DFT results

Crystal, Case, Method, Remark, Partial charge of the reacting Al atom at the transition state from Bader analysis [e]
amorphous Al2O3 with 7.2 OH per nm², "reaction CH3O3S* + H2 → MeSO3H + H* at a full inhibitor layer of methanesulfonic acid (bound by MeSO3H + OH* → CH3SO3* + H2O; 3.6 per nm²), 1.11 nm² cell", r²SCAN+rVV10, one patch of a glass that a learned potential made; the reference surface relaxed to a lower form; the slab has a lower form, 2.56